{"formula": "CoPtAl", "sg": "P3m1, No. 156", "xc": "PET-OMat-S (machine-learned potential)", "modulus of rigidity (Hill average) [GPa]": 69.92, "Young's modulus (Voigt–Reuss–Hill average) [GPa]": 183.6, "elastic stiffness coefficient c11 [GPa]": 254.8, "elastic stiffness coefficient c12 [GPa]": 118.2, "elastic stiffness coefficient c13 [GPa]": 97.78, "elastic stiffness coefficient c33 [GPa]": 338.6}